When monoclinic WMoSi4 (100) (C2/m, #12) (11.7-Å-thick slab) is calculated with DFT-PBEsol, the WF is 4.5 eV. We ran DFT (LDA) on Sn_In in rhombohedral InSbNi2O6 (R3, #146) (1 of 4 replaced) (remark: doubtful) and found that its total spin magnetic moment of the cell is 0.424 μ_B and its highest spin moment of any atom is 1.356 μ_B. We ran PET-OMat-S (machine-learned potential) on cubic MnCo3 (Pm-3m, #221) and found that its volume per atom is 10 Å³ per atom. When Cu (001) (10.9-Å-thick slab) is calculated with DFT-r2SCAN, the specific surface energy is 1.7 J/m². In the lab, Cu (Fm-3m) shows a mean surface energy of 1.78 J/m². We ran MACE-MPA-0 (machine-learned potential) on tetragonal Cd5Se4Te (100) (I-4m2, #119) (4.5-Å-thick slab) and found that its specific surface energy is 0.2 J/m². When trigonal SiC2 (11-20) (P-3m1, #164) (8.7-Å-thick slab) is calculated with DFT-PBE, the WF is 4.8 eV. We ran PBE0@PBE on neutral Va_Cd in a sheet of CdBiO2Cl (calculated in a cell of 20 atoms) and found that its ionisation energy is 8.1 eV. We ran rev-vdW-DF2 on a nanosheet of trigonal SiH (P-3m1, #164) (thickness of 2 layers) and found that its energy of cleavage is 0.2 J/m². When B_C (site 1 of 4) in trigonal GeSi3C4 (P3m1, #156) (1 of 16 replaced) is calculated with PET-OMat-S (machine-learned potential), the ΔE_sub is 1.8 eV. When monoclinic Pt2GeSi (001) (P2_1, #4) (16.3-Å-thick slab) is calculated with r2SCAN+D3(BJ)-ATM+SOC, the electronic density of states near the Fermi level (within about 0.2 eV) is 0.272 states/eV per atom. We ran PBE+D4 on rhombohedral Cd2SSe (11-20) (R3m, #160) (4.2-Å-thick slab) (remark: doubtful: it includes the strain energy of another functional's geometry) and found that its specific surface energy is 0.4 J/m². When tetragonal Sc2Ni2Sn (100) (P4/mbm, #127) (10.7-Å-thick slab) is calculated with PET-OMat-S (machine-learned potential), the specific surface energy is 1.3 J/m². We ran PET-OMat-S (machine-learned potential) on cubic Mg2Si (110) (Fm-3m, #225) (6.7-Å-thick slab) and found that its specific surface energy is 0.8 J/m². We ran DFT-PBEsol on zinc-blende SiGe (110) (3.9 Å film with H-terminated surfaces) and found that its excess energy per unit surface area vs. the bulk and free H2 molecules is 0.245 J/m². When monoclinic Ga2O3 (100) (17.9-Å-thick slab) is calculated with DFT (LDA) (remark: doubtful: it includes the strain energy of another functional's geometry), the specific surface energy is 0.8 J/m². We ran PBE+D3(BJ) on a nanosheet of orthorhombic TaMoSe4 (Pmmn, #59) (thickness of 2 layers) and found that its electronic density of states near the Fermi level (within about 0.2 eV) is 0.590 states/eV per atom. We ran PBE+D3(BJ) on a nanosheet of trigonal Sn2GeSe6 (P-31m, #162) (1L) and found that its CBM effective mass is 0.31 m0. When a sheet of VSnS4 is calculated with DFT-PBEsol, the spin polarization around the Fermi energy is 49.38 % and the highest spin moment of any atom is 0.759 μ_B. When zinc-blende HfC (110) (7.1-Å-thick slab) is calculated with PET-OMAD-S+D3(BJ) (machine-learned potential), the specific surface energy is 2.4 J/m². As measured, HfC (phase not stated) has a mean surface energy of 2.13 J/m² (1723 K, multiphase equilibrium). When monoclinic AlAgCu2 (P2/m, #10) is calculated with DFT-r2SCAN, the electronic density of states near the Fermi level (within about 0.4 eV) is 0.280 states/eV per atom. We ran SevenNet-l3i5 (machine-learned potential) on P substituting for Si (site 1 of 4) in GeSi4C4Sn (Cm) (1 in 12) and found that its ΔE_sub is 1.0 eV. When cubic BaTiO3 is calculated with MACE-MPA-0 (machine-learned potential), the formation energy from the elements is -3.2 eV/atom. Experiment gives BaTiO3 (tetragonal, P4mm) a formation enthalpy of -1641 kJ/mol, or -3.402 eV/atom. When a (110)-oriented slab of LiZnP (~14 Å thick, outermost Li replaced by In) is calculated with HSE06@PBE, the electron affinity χ is 2.9 eV. When In_Ti in tetragonal TiNF (I4_1md, #109) (1 of 10 replaced) is calculated with DFT-PBEsol, the total spin magnetic moment of the cell is 1 μ_B and the highest spin moment of any atom is 0.223 μ_B.